Simulation summary

tetragonal Sn₃Ag₄Sr₂Ge (space group P-4m2) was studied in HSE06, where its calculated band gap equals 0.0 eV.

Within r2SCAN, rhombohedral Pt₃PdCa₂ (space group R-3m) is found to have a mean Bader basin volume V_Bader of Ca of 13.0 Å³, a mean Bader basin volume V_Bader of Pd of 19.3 Å³ and a mean Bader basin volume V_Bader of Pt of 22.3 Å³.